First-principles data

r2SCAN with HSE06's shift gives Hf–Zr–La–Te–O glass (9.3 at.% Hf, 9.3 at.% Zr, 7.6 at.% La, 8.3 at.% Te and 65.4 at.% O) (remark: a learned potential made the glass) a calculated optical gap E_opt from Tauc extrapolation of 4.23 eV and a real part of the refractive index at 633 nm of 2.086.

r2SCAN with HSE06's shift predicts that amorphous Ge20Se80 (remark: a learned potential made the glass; this method failed a lab check: Tauc gap, between like materials) has a calculated optical gap E_opt from Tauc extrapolation of 1.74 eV.

r2SCAN with HSE06's shift predicts that Hf–W–Ba–O glass (16.4 at.% Hf, 8.9 at.% W, 7.6 at.% Ba and 67.1 at.% O) (remark: a learned potential made the glass) has a calculated optical gap E_opt from Tauc extrapolation of 4.50 eV and a real part of the refractive index at 633 nm of 1.947.

r2SCAN with HSE06's shift predicts that amorphous Al74Na26 oxide (remark: a learned potential made the glass) has a calculated optical gap E_opt from Tauc extrapolation of 5.17 eV and a real part of the refractive index at 633 nm of 1.596.